Computed values

DyPd₂Si (space group No. 62) was studied in r2SCAN meta-GGA, where its E_form equals -1.0 eV atom⁻¹.
Rb4Ni3RhO8 (space group Amm2) was studied in r2SCAN meta-GGA, where its E_form equals -1.3 eV atom⁻¹.
Within r2SCAN meta-GGA, BeH₂ (space group No. 217) is found to have an E_form of -0.1 eV atom⁻¹. When BeH2 (phase not stated) is measured, the formation enthalpy is -4.6 kcal/mol (298.15 K).
Within rev-vdW-DF2, BrCl (space group No. 63) is found to have an E_form of -0.1 eV atom⁻¹.
Within r²SCAN+D4, GeI4Br (space group P-1) is found to have an E_form of -0.3 eV atom⁻¹.
Within DFT (PBE), Sr₅O₂F₆ (space group No. 8) (spin-restricted) is found to have an E_form of -3.5 eV atom⁻¹.
Within DFT (PBE), Hf₃Pt₁₅Sn₂ (space group No. 123) is found to have an E_form of -0.8 eV atom⁻¹.
Within r2SCAN meta-GGA, BiCoAsO₆ (space group No. 5) is found to have an E_form of -1.3 eV atom⁻¹.
Within r2SCAN meta-GGA, Mg₂Mn₃Si₅N₁₀ (space group No. 1) is found to have an E_form of -1.1 eV atom⁻¹.
Within r2SCAN meta-GGA, Fe7RhN (space group P42/mmc) is found to have an E_form of -0.1 eV atom⁻¹.
Mn4FeGe (space group I41/amd) was studied in r2SCAN meta-GGA, where its E_form equals -0.1 eV atom⁻¹.
Within r2SCAN meta-GGA, LiYCoH₅ (space group No. 129) is found to have an E_form of -0.4 eV atom⁻¹.
NaAlO2 (space group P41212) was studied in DFT (PBEsol), where its E_form equals -2.6 eV atom⁻¹. When NaAlO2 (Pna21) is measured, the formation enthalpy is -1133 kJ/mol (298 K).
Within r²SCAN+rVV10, YZrI₆ (space group No. 155) is found to have an E_form of -1.4 eV atom⁻¹.
LaCuAs₂ (space group No. 129) was studied in r2SCAN meta-GGA, where its E_form equals -1.0 eV atom⁻¹.
Within r2SCAN meta-GGA, Sc₃OsBe₃Si₂ (space group No. 189) is found to have an E_form of -0.4 eV atom⁻¹.